Simulation summary

| Formula | Symmetry | Case | Functional | Remark | Result |
|---|---|---|---|---|---|
| cubic BaPdGe(110) surface | P2$_1$3 | 14.3 Å slab | rev-vdW-DF2 | doubtful: it includes the strain energy of another functional's geometry | E$_{surf}$ 0.91 J/m² |
| rhombohedral MgCu$_2$Se$_2$(10$\bar{1}$1) surface | R$\bar{3}$m | 10.0 Å slab | MS2 | doubtful: it includes the strain energy of another functional's geometry | E$_{surf}$ 0.47 J/m² |
| orthorhombic V$_2$FeGa(110) surface | Ama2 | 3.7 Å slab | HSE06 hybrid DFT | doubtful: it includes the strain energy of another functional's geometry | E$_{surf}$ 2.21 J/m² |
| orthorhombic MgHg$_3$Se$_2$Te$_2$ | Pmm2 | neutral tellurium on the mercury site (TeHg) (next to 4 Se), pure-element reservoirs, 32-atom supercell | GGA-PBEsol | - | formation energy 1.39 eV |